HSE06 hybrid DFT run on CaYO2Cl (space group C2/m), S substituting for Cl, 1 in 6 finished: lattice constant a = 12.13 Å, b = 3.970 Å, length of lattice vector c = 8.011 Å, mean nearest-neighbor distance dNN of the dopant site = 2.811 Å, change in average atomic volume = 0.627 %
DFT (PBEsol) run on Pd2P (space group Cmc21), Te substituting for P (9-fold site), 12.5% Te finished: lattice constant a = 3.290 Å, b = 16.73 Å, length of lattice vector c = 6.437 Å, avg. dopant–NN distance (9 neighbors) = 2.694 Å, change in average atomic volume = 3.913 %
r2SCAN meta-GGA run on Ni₅SiSe₂, 2D form finished: lattice constant a = 3.556 Å, thickness t measured between outermost atomic centres = 6.316 Å
r2SCAN meta-GGA run on Ag2HgGeSTe3 (space group Cm) finished: lattice constant a = 8.910 Å, b = 8.817 Å, length of lattice vector c = 7.466 Å
r2SCAN+D3(BJ) run on NbS3-I (space group P-1), Na substituting for Nb (site 1 of 2), 1 in 8 finished: lattice constant a = 4.993 Å, b = 6.867 Å, length of lattice vector c = 9.083 Å, avg. dopant–NN distance (8 neighbors) = 2.728 Å, change in average atomic volume = 1.334 %
r2SCAN meta-GGA run on SnSi₆C₄Ge₃ (space group P1), In on the Si site (site 1 of 6), substitution level 1/18 finished: lattice constant a = 3.498 Å, b = 3.498 Å, length of lattice vector c = 20.72 Å, avg. dopant–NN distance (3 neighbors) = 2.378 Å, change in average atomic volume = 1.608 %
HSE06 hybrid DFT run on thortveitite-type Sc2Ge2O7 (space group C2/m), As substituting for Sc, 1 in 6 finished: lattice constant a = 6.660 Å, b = 8.675 Å, length of lattice vector c = 4.895 Å, avg. dopant–NN distance (6 neighbors) = 2.297 Å, change in average atomic volume = 0.975 %
r2SCAN meta-GGA run on InAl₇N₈ (space group Pm), P on the N site (site 2 of 8), substitution level 1/16 finished: lattice constant a = 5.537 Å, b = 3.199 Å, length of lattice vector c = 10.38 Å, avg. dopant–NN distance (4 neighbors) = 2.224 Å, change in average atomic volume = 4.501 %
r2SCAN meta-GGA run on Y₂GaSn₂ (space group C2/m) finished: lattice constant a = 8.047 Å, b = 8.952 Å, length of lattice vector c = 4.132 Å, ρ_calc = 6.308 g/cm³, mean nearest-neighbour (NN) spacing = 2.985 Å, average distance d_avg from Sn to the 9 nearest atoms = 3.104 Å
r2SCAN meta-GGA run on strontium nitride hydride (Sr₂NH) (space group Fd-3m) finished: lattice constant a = 10.81 Å, ρ_calc = 4.000 g/cm³, mean nearest-neighbour (NN) spacing = 2.650 Å, average distance d_avg from Sr to the 6 nearest atoms = 2.708 Å
HSE06 hybrid DFT run on NaAuI4O12 (space group P1), Si substituting for I (site 2 of 4), 1 in 8 finished: lattice constant a = 5.570 Å, b = 6.880 Å, length of lattice vector c = 8.188 Å, avg. dopant–NN distance (3 neighbors) = 1.621 Å, change in average atomic volume = -3.126 %
r2SCAN meta-GGA run on SrAg₂BiF₈ (space group P-1) finished: lattice constant a = 4.065 Å, b = 5.607 Å, length of lattice vector c = 7.998 Å